First-principles data

Compound	Functional	Remark	Gibbs adsorption energy within the harmonic approximation at 200 °C and 10 Pa [eV]	Gibbs adsorption energy within the harmonic approximation at 300 °C and 10 Pa [eV]	Gibbs adsorption energy within the harmonic approximation at 400 °C and 10 Pa [eV]
c-CH2CH2CH2CH2CHCH/Mo(111)	rev-vdW-DF2	this method missed its lab check on binding energies	-0.32	-0.04	0.24